Relaxed structures from a DFT study of the gas-phase ligand exchange SiH3N(CH3)2 + In(CH3)3 → SiH2(CH3)(N(CH3)2) + InH(CH3)2

They can include metastable forms and fragments. Learned potentials proposed many of the starting structures.

The products' complex (5 C, 18 H, 1 In, 1 N and 1 Si atoms, singlet), relaxed in ωB97X-D3(BJ):
26
pbc="F F F"
C 1.298 -1.453 1.007
H 2.184 -1.997 0.632
H 1.581 -0.887 1.906
H 0.53 -2.186 1.293
N 0.759 -0.533 -0.01
C 0.261 -1.282 -1.175
H -0.558 -1.951 -0.866
H -0.138 -0.589 -1.928
H 1.06 -1.893 -1.635
Si 1.946 0.718 -0.439
H 2.494 1.232 0.836
H -0.181 1.9 1.645
H 3.038 0.023 -1.184
In -1.113 0.587 0.965
C -1.806 -0.999 2.264
H -1.985 -1.934 1.707
H -1.105 -1.213 3.085
H -2.767 -0.706 2.717
C 1.205 2.053 -1.492
H 2.004 2.755 -1.783
H 0.437 2.612 -0.94
H 0.759 1.654 -2.415
C -2.299 0.966 -0.809
H -2.677 0.029 -1.249
H -3.177 1.577 -0.541
H -1.748 1.514 -1.589
